Crystal  Symmetry  System  Theory  Result
Co3Pt2Ni3  P4mm  Zn substituting for Co (next to 4 Co, 4 Ni and 4 Pt), 16.7% Zn  DFT (PBEsol)  density of states within about 0.4 eV of the Fermi level 1.202 states/eV per atom; spin polarisation near the Fermi level -47.41 %; net spin moment of the cell 13.55 μB; largest spin moment on one atom 1.757 μB
Cu2Na  Fd-3m, cubic  -  r2SCAN meta-GGA  density of states within about 0.4 eV of the Fermi level 0.267 states/eV per atom
CdNi2O4  I41/a, tetragonal  gallium replacing cadmium, 1 in 4  DFT (PBE)  density of states within about 0.4 eV of the Fermi level 0.415 states/eV per atom; spin polarisation near the Fermi level 82.25 %; net spin moment of the cell 9.011 μB; largest spin moment on one atom 0.891 μB
Cd2PbO4  I4/mmm  -  MS2  density of states within about 0.4 eV of the Fermi level 0.067 states/eV per atom